Relaxed structures from a DFT study of Al on Hf's site next to Si on Hf's site in HfZrO4 (Pc); polar orthorhombic phase, Hf and Zr in alternate (001) planes

They can include metastable forms, forms that only their symmetry keeps from distorting, and reference structures, such as a clean host or a free molecule. Many lattices were held, and may come from another functional. Learned potentials proposed many of the starting structures, and made any amorphous part.

A supercell with the defect (1 Al, 22 Hf, 96 O, 1 Si and 24 Zr atoms, net moment 1 μB), relaxed in HSE06:
144
Lattice="-5.2731 -10.1022 5.0861 -5.25 5.0511 -10.1482 5.2808 -5.0511 -10.1641" pbc="T T T"
Zr -0.113 -1.16 -17.809
O -1.4 0.171 -16.567
O -1.443 -4.881 -16.457
O -0.7 -2.193 -15.975
Hf -2.431 -1.157 -15.257
Hf -2.429 -6.221 -15.178
Hf 0.188 -3.851 -15.211
Al -4.819 -9.014 -14.967
O -3.801 -0.159 -13.972
O -1.174 0.191 -14.014
O -3.753 -5.201 -13.925
O -1.141 -4.876 -13.934
O -1.912 -2.188 -13.473
O -4.505 -7.921 -13.445
O -1.882 -7.235 -13.427
O -4.486 -2.803 -13.417
O 0.742 -2.845 -13.446
Zr -5.363 -6.23 -12.702
Zr 2.503 -3.87 -12.695
Zr -0.171 -1.174 -12.726
Zr -2.799 1.205 -12.693
Zr -2.735 -8.905 -12.643
Zr -0.124 -6.231 -12.642
Zr -2.738 -3.842 -12.638
O 3.656 -5.073 -11.568
O -4.031 -10.278 -11.42
O -4.066 -5.224 -11.39
O 1.142 -5.078 -11.389
O -1.444 -4.89 -11.372
O -4.082 -0.164 -11.394
O -1.52 0.165 -11.418
O -1.398 -9.936 -11.323
O -6.031 -7.315 -11.003
O -3.359 -7.881 -10.901
O -0.725 -7.271 -10.87
O -3.359 -2.843 -10.872
O -5.988 -2.211 -10.866
O -0.727 -2.208 -10.922
O -3.373 2.231 -10.909
O 1.994 -2.603 -10.813
Hf -5.058 -8.924 -10.167
Hf -2.435 -11.308 -10.115
Hf 0.182 -8.946 -10.102
Hf -2.445 -6.253 -10.105
Hf 2.827 -6.234 -10.148
Hf -5.091 -3.875 -10.128
Hf 0.158 -3.823 -10.105
Hf -2.468 -1.174 -10.147
Hf -5.091 1.174 -10.124
O 4.225 -4.849 -9.035
O -3.792 -10.279 -8.919
O -3.8 -5.209 -8.865
O 1.525 -5.17 -8.888
O -6.438 -4.892 -8.859
O -1.145 -4.887 -8.87
O -3.796 -0.173 -8.866
O -1.14 0.131 -8.899
O -6.44 0.168 -8.852
O -1.159 -9.92 -8.699
O -1.868 -12.337 -8.379
O -4.506 -7.89 -8.412
O 0.761 -7.873 -8.388
O -7.151 -7.255 -8.391
O 3.377 -7.23 -8.357
O -1.901 -2.229 -8.39
O -4.519 2.207 -8.37
O -1.918 -7.261 -8.342
O -4.547 -2.857 -8.341
O 0.748 -2.859 -8.343
O -7.182 -2.209 -8.327
Zr 2.548 -3.82 -7.673
Zr 2.476 -8.901 -7.593
Zr -0.15 -6.258 -7.598
Zr -5.398 -6.246 -7.608
Zr -8.09 -3.882 -7.578
Zr -2.788 -3.864 -7.578
Zr -5.427 -1.199 -7.576
Zr -0.17 -1.225 -7.601
Zr -2.778 1.187 -7.595
Zr -0.144 -11.404 -7.527
Zr -2.812 -8.981 -7.526
O -4.296 -10.068 -6.508
O -1.422 0.152 -6.35
O 1.103 -10.241 -6.295
O -9.383 -5.175 -6.253
O -4.06 -5.232 -6.308
O 1.224 -5.226 -6.347
O -6.708 -4.871 -6.302
O -1.415 -4.915 -6.317
O -4.074 -0.164 -6.309
O -1.729 -10.52 -6.056
O -0.314 -12.804 -5.909
O -0.777 -7.389 -5.872
O 1.913 -2.837 -5.879
O -3.36 -7.895 -5.791
O 1.909 -7.881 -5.807
O -6.008 -7.257 -5.837
O -8.664 -2.818 -5.779
O -3.375 -2.844 -5.806
O -6.02 -2.22 -5.782
O -0.745 -2.23 -5.849
O -3.348 2.205 -5.804
Hf -5.131 -8.91 -5.096
Hf -7.731 -6.228 -5.063
Hf -2.459 -6.235 -5.056
Hf 0.193 -3.872 -5.074
Hf -2.453 -1.179 -5.051
Hf 0.217 -8.889 -4.958
Hf -5.094 -3.877 -5.039
Si -2.61 -11.413 -4.911
O -3.669 -10.393 -4.053
O -9.029 -5.186 -3.79
O -3.813 -5.242 -3.787
O -6.425 -4.897 -3.756
O -1.176 -4.882 -3.812
O -3.805 -0.179 -3.782
O -1.169 0.179 -3.848
O -1.074 -9.794 -3.66
O -1.904 -12.202 -3.58
O -4.526 -7.992 -3.282
O -7.157 -7.27 -3.302
O -1.91 -7.228 -3.286
O -4.555 -2.857 -3.279
O 0.713 -2.833 -3.321
O -1.913 -2.222 -3.326
Zr -2.724 -8.951 -2.581
Zr -5.388 -6.285 -2.511
Zr -0.169 -6.216 -2.508
Zr -2.789 -3.853 -2.515
Zr -0.175 -1.151 -2.483
O -4.044 -10.289 -1.341
O -1.439 -9.949 -1.21
O -4.072 -5.233 -1.22
O -1.459 -4.893 -1.235
O -3.347 -7.908 -0.781
O -5.998 -7.288 -0.754
O -3.412 -2.812 -0.757
O -0.753 -2.257 -0.738
Hf -2.457 -11.295 0.008
Hf -5.067 -8.94 -0.033
Hf -2.483 -6.259 0.032
O -3.826 -10.279 1.259
O -3.82 -5.22 1.307
O -4.51 -7.879 1.692
